Simulation summary

We ran DLPNO-CCSD(T)/CBS//B3LYP-D4 plus ωB97M-V/SMD solvation on the aqueous reaction C6H16Si4 (SMILES C1[SiH]2C[SiH]3C[SiH]1C[SiH](C2)C3) + H2O → C6H18OSi4 (SMILES C[SiH]1C[SiH]2C[SiH](O)C[SiH](C1)C2) (non-ionized species at 1 mol·L⁻¹ in pure water, solvent not modeled explicitly) (remark: checked against only a few measurements) and found that its ΔG of reaction (25 °C) is -52.5 kJ mol⁻¹.
We ran PBE0-D3(BJ)/SMD//B3LYP-D4 on the aqueous reaction H3PO4 + Sc(OH)2(OScCl2(H2O))(H2O) → ScCl2(OP(O)(OH)2)(H2O) + Sc(OH)3(H2O) (non-ionized species at 1 mol·L⁻¹ in pure water, solvent not modeled explicitly) (remark: checked against only a few measurements) and found that its ΔG of reaction (25 °C) is 9.1 kJ mol⁻¹.
We ran ωB97M-V/C-PCM//B3LYP-D4 on the aqueous reaction NH2OH + H16Si10 (SMILES [SiH2]1[SiH]2[SiH2][SiH]3[SiH2][SiH]1[SiH2][SiH]([SiH2]2)[SiH2]3) → H17NOSi10 (SMILES NO[SiH]1[SiH]2[SiH2][SiH]3[SiH2][SiH]([SiH2]2)[SiH2][SiH]1[SiH2]3) + H2 (non-ionized species at 1 mol·L⁻¹ in pure water, solvent not modeled explicitly) (remark: checked against only a few measurements) and found that its ΔG of reaction (25 °C) is -43.2 kJ mol⁻¹.
When the aqueous process that converts H2O + Ga(OH)2(NHGaCl2(H2O))(H2O) to Ga(OH)2(NH2)(H2O) + GaCl2(OH)(H2O) (non-ionized species at 1 mol·L⁻¹ in pure water, solvent not modeled explicitly) is calculated with r2SCAN-D4/SMD//B3LYP-D4 (remark: checked against only a few measurements), the ΔG of reaction (25 °C) is -0.3 kJ mol⁻¹.
When the aqueous reaction H2O2 + SiH2(OH)(SiH3) → H2O + SiH(OH)2(SiH3) (undissociated molecules at 1 mol/L in pure water, no explicit solvent) is calculated with ωB97M-V/SMD//B3LYP-D4 (remark: checked against only a few measurements), the ΔG of reaction (25 °C) is -435.9 kJ mol⁻¹ and the change in electronic energy on reaction is -453.8 kJ mol⁻¹.
We ran LC-ωPBE-D3(BJ)/SMD//B3LYP-D4 on the aqueous reaction S(O)2(OH)(OOH) + H16Si10 (SMILES [SiH2]1[SiH]2[SiH2][SiH]3[SiH2][SiH]1[SiH2][SiH]([SiH2]2)[SiH2]3) → H2SO4 + H16OSi10 (SMILES O[SiH]1[SiH]2[SiH2][SiH]3[SiH2][SiH]([SiH2]2)[SiH2][SiH]1[SiH2]3) (non-ionized species at 1 mol·L⁻¹ in pure water, solvent not modeled explicitly) (remark: checked against only a few measurements) and found that its ΔG of reaction (25 °C) is -427.7 kJ mol⁻¹.
We ran ωB97M-V/C-PCM//B3LYP-D4 on the reaction of HF with Hf(OH)3(NHHfF3) in water to give HfF4 and Hf(OH)3(NH2) (non-ionized species at 1 mol·L⁻¹ in pure water, solvent not modeled explicitly) (remark: checked against only a few measurements) and found that its ΔG of reaction (25 °C) is -91.0 kJ mol⁻¹.
When the reaction of H2O2 with Si(OH)3(OGeF3) in water to give GeF3(OOH) and Si(OH)4 (non-ionized species at 1 mol·L⁻¹ in pure water, solvent not modeled explicitly) is calculated with PBE0-D3(BJ)/SMD//B3LYP-D4 (remark: checked against only a few measurements), the ΔG of reaction (25 °C) is 26.1 kJ mol⁻¹.
We ran PBE0-D3(BJ)/SMD//B3LYP-D4 on the aqueous reaction H2O2 + In(OH)2(NHInF2(H2O))(H2O) → InF2(OOH)(H2O) + In(OH)2(NH2)(H2O) (undissociated molecules at 1 mol/L in pure water, no explicit solvent) (remark: checked against only a few measurements) and found that its ΔG of reaction (25 °C) is 30.9 kJ mol⁻¹.
When the aqueous reaction HOCl + GeH(OH)2(GeH3) → HCl + GeH(OH)2(OGeH3) (undissociated molecules at 1 mol/L in pure water, no explicit solvent) is calculated with PBE0-D3(BJ)/SMD//B3LYP-D4 (remark: checked against only a few measurements), the ΔG of reaction (25 °C) is -273.6 kJ mol⁻¹.
When the reaction of NH2OH with SiH(OH)2(GeH3) in water to give SiH(OH)2(ONH2) and GeH4 (non-ionized species at 1 mol·L⁻¹ in pure water, solvent not modeled explicitly) is calculated with ωB97M-V/C-PCM//B3LYP-D4 (remark: checked against only a few measurements), the ΔG of reaction (25 °C) is -101.6 kJ mol⁻¹.
We ran PBE0-D3(BJ)/SMD//B3LYP-D4 on the reaction of HF with GeF(OH)(GeH3)2 in water to give GeH4 and GeF2(OH)(GeH3) (non-ionized species at 1 mol·L⁻¹ in pure water, solvent not modeled explicitly) (remark: checked against only a few measurements; the continuum hydrates HF too weakly) and found that its ΔG of reaction (25 °C) is -39.0 kJ mol⁻¹.
When the reaction of HOCl with Si(OH)2(SiH3)2 in water to give HCl and Si(OH)2(SiH3)(OSiH3) (non-ionized species at 1 mol·L⁻¹ in pure water, solvent not modeled explicitly) is calculated with ωB97M-V/SMD//B3LYP-D4 (remark: checked against only a few measurements), the ΔG of reaction (25 °C) is -461.3 kJ mol⁻¹ and the change in electronic energy on reaction is -466.3 kJ mol⁻¹.
We ran LC-ωPBE-D3(BJ)/SMD//B3LYP-D4 on the reaction of HF with SiH2F(SiH3) in water to give SiHF2(SiH3) and H2 (non-ionized species at 1 mol·L⁻¹ in pure water, solvent not modeled explicitly) (remark: checked against only a few measurements; the continuum hydrates HF too weakly) and found that its ΔG of reaction (25 °C) is -102.4 kJ mol⁻¹.
We ran DLPNO-CCSD(T)/CBS//B3LYP-D4 plus ωB97M-V/SMD solvation on the reaction of SiF3(SiH2PH2) with H2O in water to give SiF3(OH) and SiH3(PH2) (non-ionized species at 1 mol·L⁻¹ in pure water, solvent not modeled explicitly) (remark: checked against only a few measurements) and found that its ΔG of reaction (25 °C) is -118.1 kJ mol⁻¹.
We ran r2SCAN-D4/SMD//B3LYP-D4 on the reaction of S(O)2(OH)(OOH) with GeH2(OH)(SiH3) in water to give H2SO4 and GeH2(OH)(OSiH3) (non-ionized species at 1 mol·L⁻¹ in pure water, solvent not modeled explicitly) (remark: checked against only a few measurements) and found that its ΔG of reaction (25 °C) is -456.9 kJ mol⁻¹.
When the aqueous reaction H3PO4 + Si(OH)3(OSc(OH)2(H2O)) → Sc(OH)2(OP(O)(OH)2)(H2O) + Si(OH)4 (non-ionized species at 1 mol·L⁻¹ in pure water, solvent not modeled explicitly) is calculated with ωB97M-V/SMD//B3LYP-D4 (remark: checked against only a few measurements), the ΔG of reaction (25 °C) is -40.0 kJ mol⁻¹ and the change in electronic energy on reaction is -35.5 kJ mol⁻¹.
We ran ωB97M-V/C-PCM//B3LYP-D4 on the reaction of HF with Si(OH)3(SiH2F) in water to give SiH3F and SiF(OH)3 (non-ionized species at 1 mol·L⁻¹ in pure water, solvent not modeled explicitly) (remark: checked against only a few measurements) and found that its ΔG of reaction (25 °C) is -172.9 kJ mol⁻¹.
When the reaction of NH2OH with Si2H6 in water to give SiH2(ONH2)(SiH3) and H2 (non-ionized species at 1 mol·L⁻¹ in pure water, solvent not modeled explicitly) is calculated with DLPNO-CCSD(T)/CBS//B3LYP-D4 plus ωB97M-V/SMD solvation (remark: checked against only a few measurements), the ΔG of reaction (25 °C) is -40.4 kJ mol⁻¹.
We ran DLPNO-CCSD(T)/CBS//B3LYP-D4 plus ωB97M-V/SMD solvation on the aqueous reaction Si(OH)2(NH2)(NHSiH3) + H2O2 → SiH3(NH2) + Si(OH)2(NH2)(OOH) (undissociated molecules at 1 mol/L in pure water, no explicit solvent) (remark: checked against only a few measurements) and found that its ΔG of reaction (25 °C) is -17.2 kJ mol⁻¹.
We ran r2SCAN-D4/SMD//B3LYP-D4 on the reaction of H2O with SiH3(OH) in water to give SiH2(OH)2 and H2 (non-ionized species at 1 mol·L⁻¹ in pure water, solvent not modeled explicitly) (remark: checked against only a few measurements) and found that its ΔG of reaction (25 °C) is -89.0 kJ mol⁻¹.
When the aqueous reaction SiF3(AsH2) + H2O2 → SiF3(OAsH2) + H2O (undissociated molecules at 1 mol/L in pure water, no explicit solvent) is calculated with DLPNO-CCSD(T)/CBS//B3LYP-D4 plus ωB97M-V/SMD solvation (remark: checked against only a few measurements), the ΔG of reaction (25 °C) is -398.0 kJ mol⁻¹.
When the reaction of SiF(SiH3)3 with S(O)2(OH)(OOH) in water to give SiF(SiH3)2(OSiH3) and H2SO4 (non-ionized species at 1 mol·L⁻¹ in pure water, solvent not modeled explicitly) is calculated with LC-ωPBE-D3(BJ)/SMD//B3LYP-D4 (remark: checked against only a few measurements), the ΔG of reaction (25 °C) is -532.2 kJ mol⁻¹.
We ran r2SCAN-D4/SMD//B3LYP-D4 on the reaction of Br2 with Al(OH)2(NH2)(H2O) in water to give NH2Br and AlBr(OH)2(H2O) (non-ionized species at 1 mol·L⁻¹ in pure water, solvent not modeled explicitly) (remark: checked against only a few measurements) and found that its ΔG of reaction (25 °C) is 34.9 kJ mol⁻¹.